Calculated properties

Formula	Symmetry	Theory	Mean bond length at the Sc site for 6-fold coordination [angstrom]	Mean bond length at the Sb site for 6-fold coordination [angstrom]
monoclinic ScSb₃Ga₄O₁₂	No. 3	HSE06	2.188	2.319